{"formula": "TiN(100) (clean surface)", "case": "(cyclopentadienyl)indium adsorbed on a full inhibitor layer of aniline (bound by aniline → C6H6N* + ½ H2; 4.5 per nm²), less one molecule per cell,, 1.78 nm² cell", "xc": "r2SCAN+rVV10", "remark": "its electronic state is in doubt", "shortest distance from the molecule's In to an inhibitor's C [Å]": 3.68, "height of the precursor's In above the undisturbed layer's top heavy atom [Å]": 1.7, "net Bader charge of the adsorbed molecule [e]": 0.01}